Computed values

* MoSi2 (space group I4/mmm), Os migration by the interstitial mechanism: r2SCAN (remark: not checked against measurements; may not be converged with the cell's size) dissolution energy of Os at the rate-limiting saddle point (reference: bulk osmium) 8.62 eV
* an O vacancy with added 2 H near the interface of HfO2 on Si(001), 2.7 Å into the amorphous HfO2 from interface 1, the upper (001) face of Si against HfO2: HSE06 (remark: one site in one model; a nearby site is lower; a lower state of another sort isn't counted; a lower structure may be missing; not checked against measurements) reaction energy ΔE for passivation with a reservoir of H2 molecules (Fermi level in the middle of the silicon band gap, negative when exothermic) -0.40 eV
* amorphous SiO2 on amorphous InGaZnO4 (model 2), added Cl atom (bonded to 1 Si at 2.12 Å and 1 In at 2.55 Å with an angle of 107°; 0.4 Å into the amorphous SiO2 from the interface) at an O vacancy with added Cl (charge +1; 0.4 Å into the amorphous SiO2 from the interface) in a stack: HSE06 ΔSCF (remark: atoms' shifts narrowly missed their lab check; one small model of the interface; includes a wider rearrangement of the stack) Cl 2p3/2 BE vs. amorphous InGaZnO4 VBM (calibrated to one measured line) 198.40 eV
* splitting of surface-bound MoO2Br2 into adsorbed MoO2Br and one bromine adatom on the silicon-terminated (110) face of Mo3Si precovered with 17.7 molybdenum atoms per square nanometer, supercell area of 1.35 nm²: harmonic transition-state theory on RPBE//rev-vdW-DF2 (remark: it may split as it lands; may be too fast, as any rise to the separated fragments isn't counted) log10 of the forward rate coefficient in s⁻¹ at 200 °C 12.3, log10 of the forward rate coefficient in s⁻¹ at 300 °C 12.3, log10 of the forward rate coefficient in s⁻¹ at 400 °C 12.3
* zinc-blende AlAs (space group F-43m), vacancy of Al, net spin 2 μB at charge +1 and 3 μB at charge 0, in a metastable form at charge +1: HISS (remark: the same atoms are lower as another defect; may be a broken-symmetry spin state; the spin is unsure; such barriers missed their lab check, and real ones can be far lower) classical activation energy for hole capture at charge 0, from the CC diagram 0.00 eV, hole capture barrier from Marcus theory (initial charge state 0) 0.00 eV
* SiO2 on GaN(1-100), N vacancy (charge -1; 4.4 Å into the GaN from the interface; nearest its centre are Ga at 1.8 Å, Ga at 1.8 Å and Ga at 1.8 Å) in a stack: PBEsol on HSE06 geometries (remark: atoms' shifts narrowly missed their lab check; one small model of the interface) average initial-state Ga 2p BE shift due to the defect for the 2 atoms in the lower-valued of 2 groups 1.8 Å from its center -0.40 eV, initial-state Ga 2p BE shift due to the defect for the atom with the higher of 2 distinct values 1.8 Å from its center -0.34 eV, Ga 2p ΔBE due to the defect (initial state, single atom, r = 1.9 Å from the defect centre) -0.39 eV, N 1s ΔBE due to the defect (initial state, single atom, r = 2.9 Å from the defect centre) -0.27 eV, mean defect-induced chemical shift of the nitrogen 1s binding energy (initial state, 2 atoms at 3.0 Å from the defect centre) -0.27 eV, mean defect-induced chemical shift of the nitrogen 1s binding energy (initial state, 2 atoms at 3.1 Å from the defect centre) -0.36 eV
* gaseous ZrCl3(O2CH), name: trichloro(formato)zirconium: G0W0@ωB97X-D3(BJ)//ωB97X-D3(BJ) (remark: not checked against measurements) binding energy of occupied level 1 counted down from the HOMO, degenerate levels counted once 11.8 eV, binding energy of occupied level 2 counted down from the HOMO, degenerate levels counted once 12.2 eV, binding energy of occupied level 3 counted down from the HOMO, degenerate levels counted once 12.4 eV, binding energy of occupied level 4 counted down from the HOMO, degenerate levels counted once 12.5 eV, binding energy of occupied level 5 counted down from the HOMO, degenerate levels counted once 12.6 eV, binding energy of occupied level 6 counted down from the HOMO, degenerate levels counted once 12.7 eV
* amorphous SiO2 surface with 4.1 OH groups per nm², band of the Si-O stretch of OH bonded to Si (the lower in wavenumber of 2 such; one mode per cell) at the reacting site before the step O-H* + O-Hf(NEtMe)3* → (O)2Hf(NEtMe)2* + HNEtMe (earlier: Hf(NEtMe)4 binds at O-H and loses NEtMe as HNEtMe), 1.5 nm² surface cell: r2SCAN+rVV10 (remark: such values missed their lab check in r2SCAN+rVV10; one small patch, and a learned potential made the glass; less sure, as it couples to atoms that were held) harmonic vibrational frequency 915 1/cm, harmonic vibrational frequency upon H-to-D isotopic substitution 918 1/cm
* reaction Al(C2H5)2(EtCp)* → Al(C2H5)(EtCp)* + C2H5* on Al/Co-terminated CoAl(110): harmonic transition-state theory on rev-vdW-DF2 (remark: this method missed its lab check on barriers; an adsorbate's ring lies on the surface, and has nearly left its metal) log10 of the forward rate coefficient in s⁻¹ at 200 °C 12.5, log10 of the forward rate coefficient in s⁻¹ at 300 °C 12.5, log10 of the forward rate coefficient in s⁻¹ at 400 °C 12.5
* reaction MeCpH* → (MeCp)* + H* on Si-terminated ZrSi2(021) (axes c < a < b), MeCpH: 1-methylcyclopentadiene: optB88-vdW//rev-vdW-DF2 (remark: the same calculation in rev-vdW-DF2 missed its lab check) activation energy from the adsorbed reactant 0.79 eV, apparent activation barrier, referenced to the gas-phase reactant -0.68 eV
* baddeleyite (zirconia), complex formed by substitutional Al on the Zr site and substitutional Hf on the Zr site, charge 0, spin 1/2, about C1 symmetry, nucleus: Zr with 7 O at 2.05 to 2.32 Å, 2.32 Å from the atom with the most spin: PBEsol on HSE06 geometries (remark: a lower, rearranged state exists; the isotropic part is numerically unsure by about 3 MHz; the isotropic part lacks core polarization) isotropic ⁹¹Zr HFCC 7.26 MHz
* AlF3 in the amorphous phase, reaction Al* + 3 F* + CO(g) → Al vacancy + AlF3(CO)(g) at a top Al atom (originally bonded to 5 F), 1.39 nm² supercell: rev-vdW-DF2//r2SCAN+rVV10 (remark: not checked against measurements; one site of one small amorphous model) overall reaction energy per atom removed 3.04 eV